Calculated properties

crystal; symmetry; system; functional; remark; Seebeck coefficient at 900 K (doping 1e+18 per cm³) [μV/K]; Seebeck coefficient at 900 K (doping 1e+19 per cm³) [μV/K]; Seebeck coefficient at 900 K (doping 1e+20 per cm³) [μV/K]; Seebeck coefficient at 900 K (doping 1e+21 per cm³) [μV/K]
neodymium gold germanide NdAuGe; P6_3mc; electrons in the conduction band; r2SCAN+SOC; The undoped crystal's own electrons and holes change the coefficient by 10 μV/K or more up to 10²¹ per cm³ at 300 K, up to 10²¹ at 600 K and up to 10²¹ at 900 K, and the second set's often at heavier doping and lower temperature too. Those values hang on the overlap, and on giving electrons and holes the same relaxation time. r2SCAN can close a real gap; -14; -14; -15; -28
La-Mg-Ga compound LaMgGa; P-62m; hole transport; HSE06+SOC; -; -2; -1; 11; 70
α-moly disilicide; I4/mmm; hole transport; HSE06+SOC; -; 5; 6; 6; 12
InTe; R-3m; electrons; HSE06+SOC; -; -525; -379; -192; -63
yttrium copper oxide Y3CuO6; P-1; electrons in the conduction band; r2SCAN+SOC; The undoped crystal's own electrons and holes change the coefficient by 10 μV/K or more up to 10¹⁹ per cm³ at 900 K, and the second set's often at heavier doping and lower temperature too. Those values hang on the gap, and on giving electrons and holes the same relaxation time. r2SCAN usually makes a gap too narrow. HSE06 gives these bands a gap of 2.26 eV; -272; -543; -358; -165
PdSnSe4; C2/m; electrons; HSE06+SOC; -; 14; -83; -313; -165
potassium copper tantalum selenide K2CuTaSe4; Fddd; electrons in the conduction band; r2SCAN+SOC; -; -758; -560; -362; -163
lithium aluminum molybdate; P-1; electrons in the conduction band; r2SCAN+SOC; The electrons are so heavy that they may hop rather than move in bands, which the calculation assumes; -841; -643; -444; -248